According to r²SCAN+rVV10, the clean Ni(111) surface after uptake of 1.6 H atoms/nm² (0.62 nm² supercell) has a mean Bader charge before modification of surface Ni bonded to 1 H of the added atoms of -0.04 e, a post-modification mean Bader charge of surface Ni bound to 1 added H of 0.04 e, a pre-modification average Ni–Ni back-bond distance (bonds that remain unbroken) at surface Ni sites that bind 1 added H of 2.446 Å and a mean interatomic distance along intact Ni–Ni back bonds in the modified surface, for surface Ni binding 1 added H of 2.456 Å. According to r²SCAN+rVV10, the clean GaAs(110) surface after uptake of 11.8 Cl atoms/nm² (1.35 nm² supercell) (remark: a rebuilt layer, which a real surface needn't reach) has an initial mean Bader charge on lifted surface Ga with 2 bonds to added Cl of 0.68 e, a mean q_Bader(Ga) after modification, lifted surface Ga bonded to 2 added Cl atoms of 0.95 e, an initial mean length of the Ga–As back bonds that survive modification, for surface Ga that ends up lifted and bonded to 2 added Cl of 2.417 Å and a final mean length of the Ga–As back bonds that survive modification, for surface Ga lifted and bonded to 2 added Cl of 2.441 Å. At the r²SCAN+rVV10 level, the clean Mo(110) surface after uptake of 3.6 H atoms/nm² (0.84 nm² supercell) shows a mean Bader charge before modification of surface Mo bonded to 1 H of the added atoms of -0.07 e, a post-modification mean Bader charge of surface Mo bound to 1 added H of 0.09 e, a pre-modification average Mo–Mo back-bond distance (bonds that remain unbroken) at surface Mo sites that bind 1 added H of 2.695 Å and a mean interatomic distance along intact Mo–Mo back bonds in the modified surface, for surface Mo binding 1 added H of 2.704 Å. According to r²SCAN+rVV10, a β-phase Si3N4(0001) surface carrying 6.0 fluorine atoms and 6.0 NH groups per nm² on which 0.7 nitrogen atoms per nm² have then been exchanged for 3 F apiece (1.50 nm² supercell) (remark: a rebuilt layer, which a real surface needn't reach) has a mean Bader charge before modification of surface Si bonded to 1 F of the added atoms of 3.22 e, a post-modification mean Bader charge of surface Si bound to 1 added F of 3.26 e, an initial mean bond distance to back-bonded N neighbors, intact bonds, for surface Si that takes up 1 added F of 1.737 Å and a post-modification average Si–N back-bond distance (unbroken bonds) at surface Si sites with 1 added F of 1.717 Å. According to r²SCAN+rVV10, a rearranged configuration of the OH-covered amorphous SiO2 surface after exchange of 0.7 OH groups per nm² for Cl (1.45 nm² supercell) (remark: one patch of a glass that a learned potential made) has a mean Bader charge before modification of surface Si bonded to 1 Cl of the added atoms of 3.35 e, a post-modification mean Bader charge of surface Si bound to 1 added Cl of 3.29 e, an initial mean bond distance to back-bonded O neighbors, intact bonds, for surface Si that takes up 1 added Cl of 1.634 Å and a post-modification average Si–O back-bond distance (unbroken bonds) at surface Si sites with 1 added Cl of 1.626 Å. At the r²SCAN+rVV10 level, hydroxylated monoclinic HfO2(-111), with 2.3 terminal OH and 2.3 bridging OH per nm², after adsorbing 3.1 HF per nm² (1.31 nm² cell) shows a mean Bader charge before modification of surface Hf bonded to 1 F of the added atoms of 2.71 e, a post-modification mean Bader charge of surface Hf bound to 1 added F of 2.76 e, an initial mean bond distance to back-bonded O neighbors, intact bonds, for surface Hf that takes up 1 added F of 2.117 Å and a post-modification average Hf–O back-bond distance (unbroken bonds) at surface Hf sites with 1 added F of 2.158 Å. According to r²SCAN+rVV10, the clean RuAl(110) surface after uptake of 12.0 I atoms/nm² (1.00 nm² supercell) (remark: a rebuilt layer, which a real surface needn't reach; r2SCAN+rVV10's magnetism here may be an artefact) has a mean Bader charge before modification of surface Al bonded to 1 I of the added atoms of 1.72 e, a post-modification mean Bader charge of surface Al bound to 1 added I of 1.98 e, an initial mean bond distance to back-bonded Ru neighbors, intact bonds, for surface Al that takes up 1 added I of 2.573 Å and a post-modification average Al–Ru back-bond distance (unbroken bonds) at surface Al sites with 1 added I of 2.535 Å. At the r²SCAN+rVV10 level, the surface obtained by adsorbing 6.0 HCl per nm² on bare a-InGaZnO4 (1.16 nm² supercell) (remark: a rebuilt layer, which a real surface needn't reach; one patch of a glass that a learned potential made) shows a mean Bader charge before modification of surface In bonded to 1 Cl of the added atoms of 1.84 e, a post-modification mean Bader charge of surface In bound to 1 added Cl of 1.93 e, an initial mean bond distance to back-bonded O neighbors, intact bonds, for surface In that takes up 1 added Cl of 2.086 Å and a post-modification average In–O back-bond distance (unbroken bonds) at surface In sites with 1 added Cl of 2.131 Å. At the r²SCAN+rVV10 level, the clean AlN(10-10) surface after uptake of 2.2 Cl atoms/nm² (0.93 nm² supercell) shows a mean Bader charge before modification of surface N bonded to 1 Cl of the added atoms of -2.42 e, a post-modification mean Bader charge of surface N bound to 1 added Cl of -1.60 e, an initial mean bond distance to back-bonded Al neighbors, intact bonds, for surface N that takes up 1 added Cl of 1.804 Å and a post-modification average N–Al back-bond distance (unbroken bonds) at surface N sites with 1 added Cl of 1.937 Å. At the r²SCAN+rVV10 level, HF adsorbed on clean Si(100)-p(2×2) with tilted dimers, 1.7 molecules nm⁻² (1.18 nm² supercell) shows a mean Bader charge before modification of surface Si bonded to 1 F of the added atoms of 0.32 e, a post-modification mean Bader charge of surface Si bound to 1 added F of 0.85 e, a pre-modification average Si–Si back-bond distance (bonds that remain unbroken) at surface Si sites that bind 1 added F of 2.369 Å and a mean interatomic distance along intact Si–Si back bonds in the modified surface, for surface Si binding 1 added F of 2.375 Å. At the r²SCAN+rVV10 level, the surface obtained by adsorbing 14.4 HCl per nm² on bare a-Al2O3 (1.11 nm² supercell) (remark: a rebuilt layer, which a real surface needn't reach; one patch of a glass that a learned potential made) shows a mean Bader charge before modification of surface Al bonded to 1 Cl of the added atoms of 2.57 e, a post-modification mean Bader charge of surface Al bound to 1 added Cl of 2.57 e, an initial mean bond distance to back-bonded O neighbors, intact bonds, for surface Al that takes up 1 added Cl of 1.762 Å and a post-modification average Al–O back-bond distance (unbroken bonds) at surface Al sites with 1 added Cl of 1.829 Å. According to r²SCAN+rVV10, the clean Al(111) surface after uptake of 3.6 F atoms/nm² (0.83 nm² supercell) (remark: a rebuilt layer, which a real surface needn't reach) has an initial mean Bader charge on lifted surface Al with 3 bonds to added F of 0.01 e, an Al–Al distance prior to modification, averaged over the intact back bonds of a lifted surface Al that ends up bound to 3 added F of 2.820 Å and a post-modification mean bond distance of intact back bonds to Al for lifted surface Al coordinated by 3 added F of 2.778 Å. At the r²SCAN+rVV10 level, a rearranged form of bare C54-TiSi2(001), after adsorbing 11.5 Cl per nm² (1.57 nm² supercell) (remark: a rebuilt layer, which a real surface needn't reach) shows a mean Bader charge before modification of surface Si bonded to 1 Cl of the added atoms of -0.55 e, a post-modification mean Bader charge of surface Si bound to 1 added Cl of 0.25 e, a mean length of the intact back bonds to Si, Ti before the modification (surface Si bonded to 1 Cl of the added atoms) of 2.560 Å and a mean length of the intact back bonds to Si, Ti after the modification (surface Si bonded to 1 Cl of the added atoms) of 2.652 Å. At the r²SCAN+rVV10 level, the clean GaN(10-10) surface after uptake of 18.3 F atoms/nm² (0.99 nm² supercell) (remark: a rebuilt layer, which a real surface needn't reach) shows an initial mean Bader charge on lifted surface Ga with 4 bonds to added F of 1.55 e, a mean q_Bader(Ga) after modification, lifted surface Ga bonded to 4 added F atoms of 2.04 e, an initial mean length of the Ga–N back bonds that survive modification, for surface Ga that ends up lifted and bonded to 4 added F of 1.809 Å and a final mean length of the Ga–N back bonds that survive modification, for surface Ga lifted and bonded to 4 added F of 1.868 Å. According to r²SCAN+rVV10, w-ZnO(10-10) (wurtzite) following HF adsorption on the clean surface to θ = 8.9 nm⁻² (1.34 nm² supercell) (remark: a rebuilt layer, which a real surface needn't reach) has a mean Bader charge before modification of surface O bonded to 1 H of the added atoms of -1.27 e, a post-modification mean Bader charge of surface O bound to 1 added H of -1.25 e, an initial mean bond distance to back-bonded Zn neighbors, intact bonds, for surface O that takes up 1 added H of 1.993 Å and a post-modification average O–Zn back-bond distance (unbroken bonds) at surface O sites with 1 added H of 1.940 Å. At the r²SCAN+rVV10 level, the clean Ir(111) surface after uptake of 1.3 N atoms/nm² (0.76 nm² supercell) shows a mean Bader charge before modification of surface Ir bonded to 1 N of the added atoms of -0.07 e, a post-modification mean Bader charge of surface Ir bound to 1 added N of 0.21 e, a pre-modification average Ir–Ir back-bond distance (bonds that remain unbroken) at surface Ir sites that bind 1 added N of 2.699 Å and a mean interatomic distance along intact Ir–Ir back bonds in the modified surface, for surface Ir binding 1 added N of 2.744 Å. At the r²SCAN+rVV10 level, (111)-oriented bixbyite-phase In2O3 with HCl adsorbed on its previously bare surface at an areal density of 10.1 nm⁻² (1.78 nm² supercell) (remark: a rebuilt layer, which a real surface needn't reach) shows an initial mean Bader charge on lifted surface In with 5 bonds to added Cl of 1.90 e, a mean q_Bader(In) after modification, lifted surface In bonded to 5 added Cl atoms of 1.74 e, an initial mean length of the In–O back bonds that survive modification, for surface In that ends up lifted and bonded to 5 added Cl of 2.087 Å and a final mean length of the In–O back bonds that survive modification, for surface In lifted and bonded to 5 added Cl of 2.287 Å. At the r²SCAN+rVV10 level, initially bare rutile TiO2(110), after adsorbing 3.5 HCl per nm² (1.15 nm² cell) (remark: a rebuilt layer, which a real surface needn't reach; sensitive to the slab's thickness) shows a mean Bader charge before modification of surface O bonded to 1 H of the added atoms of -1.04 e, a post-modification mean Bader charge of surface O bound to 1 added H of -1.22 e, an initial mean bond distance to back-bonded Ti neighbors, intact bonds, for surface O that takes up 1 added H of 1.817 Å and a post-modification average O–Ti back-bond distance (unbroken bonds) at surface O sites with 1 added H of 1.985 Å. At the r²SCAN+rVV10 level, initially bare CoSi2(111), ending in a Si-Co-Si trilayer, after adsorbing 0.9 H per nm² (1.10 nm² supercell) shows a mean Bader charge before modification of surface Si bonded to 1 H of the added atoms of 0.41 e, a post-modification mean Bader charge of surface Si bound to 1 added H of 0.78 e, an initial mean bond distance to back-bonded Co neighbors, intact bonds, for surface Si that takes up 1 added H of 2.264 Å and a post-modification average Si–Co back-bond distance (unbroken bonds) at surface Si sites with 1 added H of 2.250 Å. According to r²SCAN+rVV10, an initially bare Y2O3(111) slab in the bixbyite structure with 0.5 O/nm² removed and 2 Cl added in place of each (1.94 nm² supercell) has a mean Bader charge before modification of surface Y bonded to 1 Cl of the added atoms of 2.19 e, a post-modification mean Bader charge of surface Y bound to 1 added Cl of 2.20 e, an initial mean bond distance to back-bonded O neighbors, intact bonds, for surface Y that takes up 1 added Cl of 2.277 Å and a post-modification average Y–O back-bond distance (unbroken bonds) at surface Y sites with 1 added Cl of 2.264 Å. According to r²SCAN+rVV10, the clean Pt(111) surface after uptake of 7.5 Cl atoms/nm² (0.80 nm² supercell) (remark: r2SCAN+rVV10's magnetism here may be an artefact) has a mean Bader charge before modification of surface Pt bonded to 1 Cl of the added atoms of -0.05 e, a post-modification mean Bader charge of surface Pt bound to 1 added Cl of 0.14 e, a pre-modification average Pt–Pt back-bond distance (bonds that remain unbroken) at surface Pt sites that bind 1 added Cl of 2.782 Å and a mean interatomic distance along intact Pt–Pt back bonds in the modified surface, for surface Pt binding 1 added Cl of 2.785 Å. According to r²SCAN+rVV10, the clean NiAl(110) surface after uptake of 17.3 N atoms/nm² (0.92 nm² supercell) (remark: a rebuilt layer, which a real surface needn't reach) has an initial mean Bader charge on lifted surface Ni with 2 bonds to added N of -1.81 e, a mean q_Bader(Ni) after modification, lifted surface Ni bonded to 2 added N atoms of 0.42 e, an initial mean length of the Ni–Al back bonds that survive modification, for surface Ni that ends up lifted and bonded to 2 added N of 2.481 Å and a final mean length of the Ni–Al back bonds that survive modification, for surface Ni lifted and bonded to 2 added N of 2.997 Å. At the r²SCAN+rVV10 level, initially bare Ge(100), with buckled dimers (p(2×2)), after adsorbing 0.8 HCl per nm² (1.28 nm² cell) shows a mean Bader charge before modification of surface Ge bonded to 1 Cl of the added atoms of 0.10 e, a post-modification mean Bader charge of surface Ge bound to 1 added Cl of 0.48 e, a pre-modification average Ge–Ge back-bond distance (bonds that remain unbroken) at surface Ge sites that bind 1 added Cl of 2.528 Å and a mean interatomic distance along intact Ge–Ge back bonds in the modified surface, for surface Ge binding 1 added Cl of 2.475 Å. At the r²SCAN+rVV10 level, initially bare Si0.5Ge0.5(100), with buckled dimers (p(2×2)), after adsorbing 6.5 HF per nm² (1.23 nm² supercell) (remark: a rebuilt layer, which a real surface needn't reach; one random arrangement of the alloy) shows a mean Bader charge before modification of surface Ge bonded to 1 H of the added atoms of -0.01 e, a post-modification mean Bader charge of surface Ge bound to 1 added H of 0.21 e, a mean length of the intact back bonds to Ge, Si before the modification (surface Ge bonded to 1 H of the added atoms) of 2.489 Å and a mean length of the intact back bonds to Ge, Si after the modification (surface Ge bonded to 1 H of the added atoms) of 2.416 Å.